Simulation summary

1. interstitial H near the interface of amorphous Al2O3 on amorphous Si3N4, 2.3 Å into the amorphous Si3N4 from interface 2, bonded to 1 N at charge +1, bonded to 1 Si at charge -1: DFT-HSE06 (remark: one site in one model; shallow levels aren't counted) equilibrium trap charge state with EF at Ev of a-Si₃N₄ 1 e, stable charge q with the Fermi energy at the amorphous Si₃N₄ conduction-band edge -1 e
2. substitutional Ga_Si near the interface of SiO₂ on a Si₃N₄ substrate, 1.1 Å into the amorphous SiO2 from interface 2, at a site bonded to 1 N + 3 O: HISS (remark: one site in one model; shallow levels aren't counted) equilibrium trap charge state with EF at Ev of a-Si₃N₄ 0.00 e, stable charge q with the Fermi energy at the amorphous Si₃N₄ conduction-band edge -1 e